Simulation summary

When As4S4TeSe (space group #44) (+3% [100] uniaxial strain) is calculated with r2SCAN+D3(BJ), the longest distance from As to its first shell of neighbours is 2.508 Å and the mean transverse strain is 0.128 %.